Computed values

| compound | symmetry | theory | remark | bulk modulus [GPa] |
|---|---|---|---|---|
| NiPtCu12 | P-1 | EAM (force field) | - | 124 |
| Pt4AuCu | P4/mmm | EAM (force field) | - | 213 |
| Sr4PSbCl2 | P2/m | HSE | - | 27 |
| InGa3Se3S | Pm | PET-OMat-S+D3(BJ) (machine-learned potential) | - | 31 |
| In3FeIr4O14 | R-3m | GGA-PBEsol | - | 190 |
| lanthanum disilicate | C2/m | MACE-MPA-0 (machine-learned potential) | doubtful: the cell is unstable against strain in DFT | 112 |
| CsRb3Pd2H4 | Amm2 | HSE | - | 14 |
| Mo4Co3 | P6/mmm | GGA-PBEsol | - | 291 |
| La3MnGa3Ge2 | P-62m | GGA-PBEsol | not the ground state | 73 |
| LuLaO2 | R-3m | SevenNet-l3i5 (machine-learned potential) | - | 111 |
| LaAgOSe | P4/nmm | MACE-MPA-0 (machine-learned potential) | - | 68 |
| Mg2ZrTiO6 | P2_1/c | MACE-MPA-0 (machine-learned potential) | - | 169 |
| TaNb3W3 | Cmcm | PET-MAD-S 1.6 (machine-learned potential) | - | 158 |
| Y3Pt2Ni | P4/mmm | optPBE-vdW | - | 101 |
| MgCuAgI4 | I-4 | PBEsol+D3(BJ) | - | 27 |
| AlB2As2Sb | P3m1 | HSE | - | 99 |
| SrAu2ZnSn | I-4m2 | GGA-PBEsol | - | 73 |
| CaAg2ZnF8 | C2/m | GGA-PBEsol | - | 73 |
| Sc3Ti5N8 | R-3m | GGA-PBEsol | - | 266 |
| Co5Ni4Cu3 | Cm | EAM (force field) | - | 159 |
| HfTa2AlC2 | P6_3/mmc | HSE | - | 220 |
| Zr3IrNi2Zn3 | P-62m | GGA-PBEsol | - | 153 |
| Y2InP | R-3m | SevenNet-0 (machine-learned potential) | - | 65 |
| Cs3KSc2In2O8 | C2/m | SevenNet-l3i5 (machine-learned potential) | - | 84 |